Compound; Case; Functional; Remark; Result
amorphous indium gallium oxide with an atomic In:Ga ratio of 1:5; "O atom (neighbours Ga at 1.86 Å (which has 4 O), Ga at 1.92 Å (5 O), In at 2.12 Å (5 O); 3.59 Å from the defect) at an O vacancy (charge 0; the missing O was bonded to 1 In and 2 Ga; nearest metals Ga at 1.5 Å, In at 1.8 Å, Ga at 2.3 Å, Ga at 3.2 Å and Ga at 3.4 Å), broadening = 1 eV, energy calibrated to expt. ZnO peak"; r2SCAN with a full core hole; "such values missed their lab check; a learned potential made the glass"; "O K-edge onset energy (σ = 0.25 Mb) 532.45 eV; centre of gravity of the oxygen K-edge X-ray absorption spectrum over 528–548 eV 538.64 eV; energy of the 1st of 3 peaks in the oxygen K-edge X-ray absorption spectrum 534.0 eV; O K-edge XAS peak position (peak 2 of 3) 538.0 eV; photon energy at the 3rd of 3 O K-edge absorption maxima 541.7 eV"
a-InGaZnO₄ model prepared by cooling at 270 K/ps; O atom (neighbours Zn at 2.01 Å (which has 4 O), Zn at 2.05 Å (4 O), Zn at 2.05 Å (4 O), In at 2.19 Å (6 O)), pristine structure from quench run 5, 1 eV line broadening, absolute energy scale set by the measured peak of ZnO; LAK with a full core hole on r2SCAN geometries; "such values missed their lab check; a learned potential made the glass"; "O K-edge onset energy (σ = 0.25 Mb) 531.36 eV; centre of gravity of the oxygen K-edge X-ray absorption spectrum over 528–548 eV 538.35 eV; energy of the 1st of 4 peaks in the oxygen K-edge X-ray absorption spectrum 534.0 eV; O K-edge XAS peak position (peak 2 of 4) 536.1 eV; photon energy at the 3rd of 4 O K-edge absorption maxima 541.7 eV; oxygen K-edge absorption peak energy (4th of 4 peaks) 544.6 eV"
amorphous In-Ga-Zn oxide (In:Ga:Zn = 1:4:1); O atom (neighbours Ga at 1.89 Å (which has 5 O), Zn at 1.96 Å (4 O), In at 2.07 Å (5 O)), defect-free, quenched sample 3, 1 eV broadening, energy scale calibrated to ZnO's measured peak; r2SCAN with a full core hole; "such values missed their lab check; a learned potential made the glass"; "O K-edge onset energy (σ = 0.25 Mb) 531.52 eV; centre of gravity of the oxygen K-edge X-ray absorption spectrum over 528–548 eV 538.78 eV; energy of the 1st of 3 peaks in the oxygen K-edge X-ray absorption spectrum 534.1 eV; O K-edge XAS peak position (peak 2 of 3) 538.9 eV; photon energy at the 3rd of 3 O K-edge absorption maxima 543.8 eV"